Task: estimate the r2SCAN+rVV10 result for a freestanding (011)-oriented HfO2 thin film 6 cation layers thick, cut from the ferroelectric orthorhombic Pca2_1 phase (P along [001], double-sided H2O adsorption (3 per face) with 1 H⁺ removed at P+ and re-adsorbed at P−, all per 37 Å² cell) (remark: not checked against measurements).
Answer: surface energy (mean of both faces, relative to the crystal and free H2O at 0 K) -0.09 J/m^2, energy measured from the monoclinic (P21/c) bulk and a reservoir of free H2O at 0 K 9.0 meV per cation, energy of the parent bulk crystal relative to the bulk monoclinic (P21/c) phase 44.8 meV per cation and cumulative H2O adsorption energy per cell on the initially bare film (negative if energetically favoured) -10.758 eV

Q: What does LDA on r2SCAN+rVV10 geometries give for a vacuum-separated ZrO2 (110) slab containing 6 cation planes and constructed from the tetragonal structure (space group P42/nmc) (indices for (a, b, c) = (3.6, 3.6, 5.2) Å, 3 H2O(ads) per 26 Å² on each side) (remark: the same calculation in r2SCAN+rVV10 missed its lab check)?
A: The surface energy (mean of both faces, relative to the crystal and free H2O at 0 K) is -1.12 J/m^2 and the energy of adsorption on the initially bare film, per H2O (negative when energetically favoured) is -1.802 eV.

Task: estimate the r2SCAN+rVV10 result for a free-standing (100) film of 6 cation layers cut from monoclinic (P21/c) Hf0.5Zr0.5O2 (Hf and Zr in alternate planes, with 1 NH3 taken up on each face per 27 Å² cell) (remark: not checked against measurements).
Answer: surface energy (mean of both faces, relative to the crystal and free NH3 at 0 K) 1.08 J/m^2, energy measured from the monoclinic (P21/c) bulk and a reservoir of free NH3 at 0 K 307.3 meV per cation and energy of adsorption on the initially bare film, per NH3 (negative when energetically favoured) -1.691 eV

Task: estimate the r2SCAN on r2SCAN+rVV10 geometries result for an unsupported (001) nanosheet of 6 cation layers taken from the θ polymorph of Al2O3 (C2/m) (hkl relative to a 11.8 Å × 2.9 Å × 5.6 Å cell, unpassivated) (remark: not checked against measurements; it may have no barrier to the lower form; only metastable).
Answer: surface energy (mean of both faces) 2.50 J/m^2, energy relative to the bulk α (corundum, R-3c) phase 499.8 meV per cation and abs(E_vac(top face) − E_vac(bottom face)) 0.00 eV

Task: estimate the r2SCAN on r2SCAN+rVV10 geometries result for a substrate-free film of 6 cation layers cut parallel to (110) from crystalline TiO2 of the α-PbO2 structure type (Pbcn) (hkl relative to a 4.5 Å × 5.5 Å × 4.9 Å cell, unpassivated) (remark: not checked against measurements).
Answer: surface energy (mean of both faces) 1.19 J/m^2 and abs(E_vac(top face) − E_vac(bottom face)) 0.01 eV